Simulation summary

With HSE06, we obtain for Be2Zn2Te3S (Cm) a calculated energy gap of 1.97 eV. With PBEsol, we obtain for the (100) surface of Cs2MoOF5 (I4mm) (6.4 Å film) a magnetic moment of 0.11 μB per atom. With MACE-MPA-0 (machine-learned potential), we obtain for a neutral Nb vacancy in YNbAsO (P4/nmm) (32-atom cell, from the pure elements) a formation enthalpy of 0.29 eV. Calculations on P substituting for O in Ba2SnTiO6 (Fm-3m) (4.17% P) with PBE0-1/3 (remark: doubtful: the run may have ended in a false, metastable or unconverged electronic or spin state) yield a calculated widest DOS gap near the Fermi level EF of 2.201 eV and a calculated electronic gap between occupied and empty levels of 0.000 eV. Calculations on Bi substituting for Hf (4-fold site) in Hf3Ge2 (No. 127) (1 out of 18) with r2SCAN+SOC (remark: doubtful: it includes the strain energy of another functional's geometry) yield a ΔE_sub of 3.27 eV. Calculations on As substituting for Si (next to 3 Ge and 1 Si) in Sn3Ge2Si2 (No. 1) (1 out of 8) with r2SCAN (remark: doubtful) yield a ΔE_sub of 0.24 eV. With HSE06, we obtain for the (110) surface plane of Ir2CoZn (No. 99) (3.8 Å thick layer) (remark: doubtful) a work function Φ of 4.72 eV. With r2SCAN, we obtain for Mg substituting for Ag (next to 6 Ag and 6 Co) in Co5Ag3 (No. 1) (1 out of 12) a D(E) averaged from about 0.4 eV below to about 0.4 eV above EF of 0.692 states/eV per atom, a spin polarization P close to the Fermi level of -62.71 %, a total magnetic moment per cell of 36.42 μ_B and a largest local spin magnetic moment μ_spin of 1.960 μ_B. With r2SCAN, we obtain for the (110) surface of Hf5VRu4 (P4/mmm) (9.1 Å film) (remark: doubtful) a surface energy per unit area of 2.15 J/m^2. With HSE06, we obtain for Sn substituting for Mg in Mg4Pd3In (No. 123) (1 out of 16) a ΔE_sub of 0.27 eV. Calculations on PuGa2 (No. 227) with PBEsol yield a magnetic moment of 1.82 μB per atom. With HSE06+D3, we obtain for a sheet of HfNAt (No. 59) (thickness of 2 layers) a calculated minimum direct band gap of 1.968 eV and a hole conductivity effective mass (directional harmonic mean) of 0.224 m_e. With PBEsol, we obtain for a neutral Nb vacancy defect (site 5 of 5) in Nb12Al3Sn (No. 47) (32-atom supercell, referenced to the pure elements) a formation enthalpy of 2.31 eV. Calculations on Zn2In3MnS8 (No. 166) with PBEsol yield a magnetic moment of 0.29 μB per atom. Calculations on Cr substituting for Fe in EuFe4Sb12 (No. 204) (1 out of 8) with PBEsol (remark: not the ground state) yield an a-axis lattice constant of 9.095 Å and a doped-site bond distance d_avg, averaged over the 6 nearest neighbours of 2.618 Å. With PBEsol+DMFT, we obtain for Ti4CrAlN2 (P-6m2) a calculated energy gap of 0.00 eV. Calculations on S substituting for O in Ba2RuFeO6 (Fm-3m) (1 in 24) with PBEsol (remark: not the ground state; doubtful) yield a D(E) averaged from about 0.4 eV below to about 0.4 eV above EF of 0.459 states/eV per atom, a spin polarization P close to the Fermi level of 45.90 % and a largest local spin magnetic moment μ_spin of 3.565 μ_B. Calculations on the (001) surface of SrGa2Al (Pnma) (5.7 Å film) with WC yield a D(E) averaged from about 0.2 eV below to about 0.2 eV above EF of 0.443 states/eV per atom. With PBEsol, we obtain for FePt4Pd (P4/mmm) an a-axis lattice constant of 2.723 Å, a lattice constant c of 11.65 Å, a crystallographic density Dx of 18.12 g cm⁻³, an average distance from each atom to its closest neighbor of 2.674 Å and a shortest interatomic distance of 2.625 Å. With PBEsol+DMFT, we obtain for Mn substituting for Hf in cubic Hf3N4 (No. 220) (with 16.7% manganese) a maximum long-time d-shell magnetic moment in the paramagnetic phase of 2.912 μ_B and a largest equal-time local magnetic moment of any d shell of 3.172 μ_B. Calculations on a neutral La vacancy defect in MgLa2Ni4Sb3 (No. 115) (30-atom host supercell) with LDA yield a D(E) averaged from about 0.4 eV below to about 0.4 eV above EF of 0.621 states/eV per atom. With PBEsol, we obtain for Mo2Co3Si4 (No. 44) a D(E) averaged from about 0.4 eV below to about 0.4 eV above EF of 0.678 states/eV per atom. Calculations on the (110) surface of Mg5Pd4Sn (P4/mmm) (6.6 Å film) with BEEF-vdW (remark: doubtful: it includes the strain energy of another functional's geometry) yield a surface energy per unit area of 0.96 J/m^2. With HSE06, we obtain for TlCdF2Cl (No. 99) a calculated widest DOS gap near the Fermi level EF of 3.651 eV and a calculated electronic gap between occupied and empty levels of 3.651 eV. With HSE06, we obtain for SrYAuSe3 (No. 11) a shortest interatomic distance of 2.628 Å. With HSE06, we obtain for the (010) surface of Ba3NF3 (P21/m) (4.0 Å film) an ionization potential of 2.73 eV. With HSE06, we obtain for Br substituting for S in CsLiFeS2 (Cmme) (1 in 12) (remark: doubtful: the cells may be in different spin or electronic states, so their differences needn't come from the stated change) a calculated widest DOS gap near the Fermi level EF of 1.649 eV and a calculated electronic gap between occupied and empty levels of 1.649 eV. With r2SCAN+SOC, we obtain for the (11-20) surface plane of SrPd2In (No. 194) (9.2 Å thick layer) (remark: doubtful: it includes the strain energy of another functional's geometry) a surface energy per unit area of 0.93 J/m^2. Calculations on the (110) surface of IrCoGe2 (Fm-3m) (6.3 Å film) with optB86b-vdW+SOC (remark: doubtful) yield a D(E) averaged from about 0.2 eV below to about 0.2 eV above EF of 0.677 states/eV per atom, a largest local spin magnetic moment μ_spin of 0.750 μ_B and a largest single-atom μ_orb (magnitude) of 0.069 μ_B. With r2SCAN, we obtain for Sr5Ta4O15 (No. 164) a hole conductivity effective mass (directional harmonic mean) of 1.543 m_e. With PBEsol+D3(BJ), we obtain for Cs2CdGeSO3 (P1) (remark: doubtful: it includes the strain energy of another functional's geometry) a mixing enthalpy with respect to I-4 Cs2CdGeO4 and I-4 Cs2CdGeS4 of 15.20 meV atom⁻¹. With r2SCAN, we obtain for Hf substituting for Mn in MnGaGe (No. 129) (1 out of 8) a ΔE_sub of -0.23 eV.